First-principles data

compound; system; theory; remark; result
a-HfO2 with 6.7 OH nm⁻²; recoil ejection of Hf(OH) from the surface, 21.96 eV recoil of Hf(OH) as a whole along the outward surface normal, 5 Hf-O bonds to the surface, Hf 3.64 Å below the highest atom, 1.19 nm² cell, 0 K, single trajectory, departing fragment = kicked atoms plus any ligands still attached, minus any atoms that broke away; r2SCAN molecular dynamics; "may be off, as the trajectory didn't conserve energy well; a learned potential made the glass"; "restoring (binding) force on the ejecting fragment at 11.8 fs 5.65 eV/Å; restoring (binding) force on the ejecting fragment at 23.8 fs 6.93 eV/Å; restoring (binding) force on the ejecting fragment at 35.8 fs 6.61 eV/Å; restoring (binding) force on the ejecting fragment at 50.8 fs 4.28 eV/Å; restoring (binding) force on the ejecting fragment at 65.8 fs 1.19 eV/Å; restoring (binding) force on the ejecting fragment at 83.31 fs 5.11 eV/Å"
rearranged form of amorphous Al2O3 with F; recoil ejection of AlF from the surface, kick along the outward normal to the group AlF as a whole with ligands that it shared with its neighbours, which has 3 Al-O and 1 F-Al bonds to the surface and whose Al lies 2.74 Å below the highest atom, 1.11 nm² cell at 0 K, one trajectory after a recoil of 20.1 eV, the departing fragment being the kicked atoms with any ligands that hung on them, less any that have broken away; r2SCAN molecular dynamics; a learned potential made the glass; "restoring (binding) force on the ejecting fragment at 5.92 fs 4.18 eV/Å; restoring (binding) force on the ejecting fragment at 12.05 fs 5.17 eV/Å; restoring (binding) force on the ejecting fragment at 18.43 fs 6.18 eV/Å; restoring (binding) force on the ejecting fragment at 24.96 fs 6.54 eV/Å; restoring (binding) force on the ejecting fragment at 33.74 fs 6.70 eV/Å; restoring (binding) force on the ejecting fragment at 43.86 fs 4.36 eV/Å"